First-principles data

In5P4Sb in Cm, monoclinic was studied in DFT (r2SCAN), where its volume per atom equals 27.4 Å³/atom.
MnW3Ta2 in R-3m, rhombohedral was studied in WC, where its near-Fermi-level density of states (DOS, window half-width ≈ 0.2 eV) equals 1.018 states/eV per atom, its spin polarization near the Fermi level equals 27.84 % and its largest local spin magnetic moment μ_spin equals 1.344 μB.
Within WC, L12 Zn3Nb is found to have a near-Fermi-level density of states (DOS, window half-width ≈ 0.2 eV) of 0.350 states/eV per atom and a Fermi-surface average of vF of 5.456 10⁵ m/s.
Within DFT (r2SCAN), MgHg2S3 in Immm (on the lattice of MgCd2S3) (remark: without LO-TO splitting) is found to have a highest Γ-point phonon frequency of 253 cm-1.
AlZr5 in Cmmm, orthorhombic (on the lattice of Zr5In) was studied in DFT (r2SCAN) (remark: without LO-TO splitting), where its highest Γ-point phonon frequency equals 234 cm-1.
Within DFT (r2SCAN), Zn2Cd4Se5Te in P3m1, trigonal is found to have an enthalpy of formation of -0.71 eV per atom.
Within DFT (r2SCAN), SrBa3N4Br2 in P1, triclinic is found to have a near-Fermi-level density of states (DOS, window half-width ≈ 0.2 eV) of 0.459 states/eV per atom.
Within PBEsol+DMFT, VTaB4 in P6/mmm, hexagonal (on the lattice of ScVB4) is found to have a theoretical band-gap energy of 0.00 eV.